revTPSS gives a neutral vacancy on the P sublattice (VP) (site 4 of 6) in Al4GaBP6 (P1, #1) (24-atom cell, from the pure elements) (remark: doubtful: it includes the strain energy of another functional's geometry) a formation energy of 3.30 eV. PBEsol+D3(BJ) predicts that a (110) slab of CuKH2 (C2/m, #12) (8.3 Å film) has an ionization potential of 3.33 eV. GAM gives a (110) slab of Cd2MgTe3 (Cmc21, #36) (13.5 Å film) an electron affinity of 3.66 eV. DFT-r2SCAN predicts that the (10-10) surface of Mg6MnGa2 (P-62m) (13.9 Å film) (remark: not the ground state; doubtful) has a spin polarisation near the Fermi level of -19.06 %.